DFT results

[hybrid DFT (HSE06)] clinokurchatovite CaMgB2O5: calculated min. direct gap = 7.36 eV, calculated band gap with SOC = 7.36 eV
[hybrid DFT (HSE06)] SrPaF6 in Fm-3m: calculated min. direct gap = 3.32 eV
[r2SCAN+rVV10] Cs2SnPo3 in C2/m: calculated min. direct gap = 0.68 eV, calculated band gap with SOC = 0.23 eV
[hybrid DFT (HSE06)] Sc2NiPtSb2 in Pm: calculated min. direct gap = 0.54 eV, calculated band gap with SOC = 0.21 eV, calculated min. direct gap (incl. SOC) = 0.42 eV